r²SCAN predicts that Ag3Zn2F8 in C2/m has a total magnetic moment per atom of 0.08 μB per atom.
r2SCAN+rVV10 gives FeZr$_{6}$Cl$_{14}$ in Cmce, orthorhombic a total magnetic moment per atom of 0.00 μB per atom.
r²SCAN predicts that FrCuF$_{3}$ in I4/mcm, tetragonal has a total magnetic moment per atom of 0.00 μB per atom.
r²SCAN gives EuMgPb in Pnma, orthorhombic a total magnetic moment per atom of 2.34 μB per atom.
r2SCAN+U predicts that Ti$_{2}$OF$_{5}$ in P3$_{2}$21, trigonal has a total magnetic moment per atom of 0.12 μB per atom.
r²SCAN predicts that La$_{2}$TiIr$_{4}$P$_{3}$ in P-4m2, tetragonal has a total magnetic moment per atom of 0.00 μB per atom.
r²SCAN predicts that MnFeRh$_{14}$ in P4/mmm, tetragonal has a total magnetic moment per atom of 0.00 μB per atom.
r²SCAN predicts that Sr$_{2}$N$_{2}$S in C2/c, monoclinic has a total magnetic moment per atom of 0.00 μB per atom.
r²SCAN gives HfZrCoCu in Amm2, orthorhombic a total magnetic moment per atom of 0.00 μB per atom.
r²SCAN predicts that Zr3Co2Rh in Cmmm has a total magnetic moment per atom of 0.45 μB per atom.
r²SCAN predicts that CoRh9Pt2 in P4/mmm has a total magnetic moment per atom of 0.34 μB per atom.
r²SCAN gives Zr3CoZn in C2/m a total magnetic moment per atom of 0.00 μB per atom.
r2SCAN+rVV10 predicts that Y5GaBi2 in Pnma has a total magnetic moment per atom of 0.24 μB per atom.
r2SCAN+U gives ZnMnSi$_{2}$O$_{6}$ in C2/c, monoclinic a total magnetic moment per atom of 0.00 μB per atom.
r²SCAN gives CuV$_{2}$O$_{6}$ in C2/c, monoclinic a total magnetic moment per atom of 0.00 μB per atom.
r²SCAN predicts that ScZr$_{2}$Al in I4/mmm, tetragonal has a total magnetic moment per atom of 0.00 μB per atom.